First-principles data

When Zr6Ge2N in P-31m is calculated with DFT (PBEsol), the electronic density of states near the Fermi level (within about 0.4 eV) is 0.848 states/eV per atom.